DFT results

Task: estimate the PBE0-D3(BJ)/SMD//B3LYP-D4 with no outer waters and a literature proton hydration energy result for the formation of the [Au(OH)₂]⁻ anion by H⁺ release from aqueous [Au(OH)(H₂O)] (remark: the same calculation in ωB97M-V/SMD missed its lab check; the method's mean absolute error on like measurements is 4.1 log units).
Answer: pKa at 25 °C 7.9

Q: What does RPBE on r2SCAN geometries give for tungsten in place of an palladium atom in amorphous Pd₈₀Si₂₀ (averaged over sites) (remark: not checked against measurements; a learned potential made the glass; sites were chosen for an easy hop of the host's atom)?
A: The barrier to hop into a neighbouring Pd vacancy is 0.52 eV.

Task: estimate the optB88-vdW//rev-vdW-DF2 result for SiH₂I(ads) → SiH₂(ads) + I(ads) on TiSi(210) (Si termination, b < c < a setting) (remark: not checked against measurements).
Answer: reaction energy (each species adsorbed separately) -0.05 eV

Task: estimate the LC-ωPBE-D3(BJ)/SMD//B3LYP-D4 result for the aqueous cleavage of the B-O bond of [B(OH)3-OSiH3]⁻ (a cluster model of borosilicate glass) by H3PO4 (3 further explicit waters, etchant at 1 mol/L, dissociative path) (remark: this method missed its lab check).
Answer: Gibbs energy barrier at 25 °C (largest rise from the reactants or any minimum reached first) 38.6 kJ/mol and log10 of the Eyring rate per bond in s⁻¹ (25 °C, 1 mol/L of etchant) 6.0